Within PBEsol+DMFT, CoPd₂Ni (No. 123) is found to have a largest persistent d-electron local moment in the paramagnet of 1.838 μB and a max. instantaneous d moment of 1.971 μB. TiAs (No. 187) was studied in PBEsol+DMFT, where its largest persistent d-electron local moment in the paramagnet equals 0.345 μB, its max. instantaneous d moment equals 1.630 μB and its mass enhancement m*/m equals 1.291. GdCo₃Pt₂ (No. 191) was studied in PBEsol+DMFT, where its largest persistent d-electron local moment in the paramagnet equals 1.066 μB, its max. instantaneous d moment equals 1.702 μB and its mass enhancement m*/m equals 2.839. Within PBEsol+DMFT, Mo₅Nb₃ (No. 123) (in the Ta₅Nb₃ lattice) is found to have a largest persistent d-electron local moment in the paramagnet of 0.094 μB, a max. instantaneous d moment of 1.776 μB and a mass enhancement m*/m of 1.105. Within PBEsol+DMFT, TiPt₂Se₆ (No. 164) (at 8 gigapascals) is found to have a largest persistent d-electron local moment in the paramagnet of 0.155 μB, a max. instantaneous d moment of 1.495 μB and a mass enhancement m*/m of 1.130. TiV2SiC4 (Pmm2) was studied in PBEsol+DMFT, where its largest persistent d-electron local moment in the paramagnet equals 0.128 μB, its max. instantaneous d moment equals 1.673 μB and its mass enhancement m*/m equals 1.144. cubic perovskite BaRuO₃ was studied in PBEsol+DMFT, where its largest persistent d-electron local moment in the paramagnet equals 0.985 μB, its max. instantaneous d moment equals 1.751 μB and its mass enhancement m*/m equals 2.109. Within PBEsol+DMFT, NiPt₃ (No. 47) (in the NiCu₃ lattice) is found to have a largest persistent d-electron local moment in the paramagnet of 0.148 μB, a max. instantaneous d moment of 0.995 μB and a mass enhancement m*/m of 1.168. Within PBEsol+DMFT, HfTi2O (Cmmm) is found to have a largest persistent d-electron local moment in the paramagnet of 0.091 μB, a max. instantaneous d moment of 1.589 μB and a mass enhancement m*/m of 1.141. Within PBEsol+DMFT, VMnIrNi (Pmmm) (+2% uniaxial strain along [100]) is found to have a largest persistent d-electron local moment in the paramagnet of 2.329 μB and a max. instantaneous d moment of 2.920 μB. NbW (No. 227) ([001] axis strained uniaxially by -2%) was studied in PBEsol+DMFT, where its largest persistent d-electron local moment in the paramagnet equals 0.089 μB, its max. instantaneous d moment equals 1.709 μB and its mass enhancement m*/m equals 1.053. MnFeSn₂ (No. 225) was studied in PBEsol+DMFT, where its largest persistent d-electron local moment in the paramagnet equals 3.376 μB and its max. instantaneous d moment equals 3.535 μB. VS2 (R-3m) (+0.8% biaxial strain in the (0001) plane) was studied in PBEsol+DMFT, where its largest persistent d-electron local moment in the paramagnet equals 0.399 μB, its max. instantaneous d moment equals 1.825 μB and its mass enhancement m*/m equals 1.404. Within PBEsol+DMFT, Lu₂IrNi₃ (No. 166) is found to have a largest persistent d-electron local moment in the paramagnet of 0.099 μB, a max. instantaneous d moment of 1.038 μB and a mass enhancement m*/m of 1.353. NiFe2ZnN (P4/mmm) was studied in PBEsol+DMFT, where its largest persistent d-electron local moment in the paramagnet equals 1.682 μB, its max. instantaneous d moment equals 2.258 μB and its mass enhancement m*/m equals 4.033. Within PBEsol+DMFT, ZrRuAl₂ (No. 63) is found to have a largest persistent d-electron local moment in the paramagnet of 0.093 μB, a max. instantaneous d moment of 1.423 μB and a mass enhancement m*/m of 1.052. Zr₂VMo₂ (No. 166) (in the Ti₂VMo₂ lattice) was studied in PBEsol+DMFT, where its largest persistent d-electron local moment in the paramagnet equals 0.216 μB, its max. instantaneous d moment equals 1.862 μB and its mass enhancement m*/m equals 1.106. Within PBEsol+DMFT, Ta₂CrCu (No. 225) is found to have a largest persistent d-electron local moment in the paramagnet of 0.150 μB, a max. instantaneous d moment of 1.752 μB and a mass enhancement m*/m of 1.077. Within PBEsol+DMFT, Mn6InGaC2 (Fm-3m) is found to have a largest persistent d-electron local moment in the paramagnet of 2.615 μB and a max. instantaneous d moment of 3.049 μB. NbVB₈ (No. 12) (at 12 gigapascals) was studied in PBEsol+DMFT, where its largest persistent d-electron local moment in the paramagnet equals 0.211 μB, its max. instantaneous d moment equals 1.765 μB and its mass enhancement m*/m equals 1.141. WTi (No. 131) was studied in PBEsol+DMFT, where its largest persistent d-electron local moment in the paramagnet equals 0.129 μB, its max. instantaneous d moment equals 1.618 μB and its mass enhancement m*/m equals 1.112. Within PBEsol+DMFT, Zr₃Pt₂RuZn₃ (No. 189) is found to have a largest persistent d-electron local moment in the paramagnet of 0.052 μB, a max. instantaneous d moment of 1.413 μB and a mass enhancement m*/m of 1.018. Within PBEsol+DMFT, VW₂ (No. 139) (+3% [001]/[110] shear strain) is found to have a largest persistent d-electron local moment in the paramagnet of 0.063 μB, a max. instantaneous d moment of 1.781 μB and a mass enhancement m*/m of 1.077. Within PBEsol+DMFT, NbPdAl (No. 107) (in the NbPdGa lattice) is found to have a largest persistent d-electron local moment in the paramagnet of 0.091 μB, a max. instantaneous d moment of 1.749 μB and a mass enhancement m*/m of 1.083. Within PBEsol+DMFT, IrPdAl₄ (No. 12) is found to have a largest persistent d-electron local moment in the paramagnet of 0.018 μB, a max. instantaneous d moment of 0.748 μB and a mass enhancement m*/m of 1.005. ZrNbMoN₃ (No. 182) was studied in PBEsol+DMFT, where its largest persistent d-electron local moment in the paramagnet equals 0.106 μB, its max. instantaneous d moment equals 1.651 μB and its mass enhancement m*/m equals 1.099. CoNiCd₂ (No. 123) was studied in PBEsol+DMFT, where its largest persistent d-electron local moment in the paramagnet equals 1.260 μB, its max. instantaneous d moment equals 1.673 μB and its mass enhancement m*/m equals 4.210. Within PBEsol+DMFT, MnCo5Pt2 (I4/mmm) is found to have a largest persistent d-electron local moment in the paramagnet of 3.314 μB and a max. instantaneous d moment of 3.540 μB. MnIrBr6 (R-3) was studied in PBEsol+DMFT, where its largest persistent d-electron local moment in the paramagnet equals 4.787 μB and its max. instantaneous d moment equals 4.811 μB. NiIr₅ (No. 187) (in the NiCu₅ lattice) was studied in PBEsol+DMFT, where its largest persistent d-electron local moment in the paramagnet equals 0.099 μB, its max. instantaneous d moment equals 0.999 μB and its mass enhancement m*/m equals 1.102. Within PBEsol+DMFT, NiCd₂Zn₃O₆ (No. 146) is found to have a largest persistent d-electron local moment in the paramagnet of 1.891 μB and a max. instantaneous d moment of 1.923 μB. Within PBEsol+DMFT, CdCo₂P₂ (No. 139) is found to have a largest persistent d-electron local moment in the paramagnet of 0.197 μB, a max. instantaneous d moment of 1.358 μB and a mass enhancement m*/m of 1.364.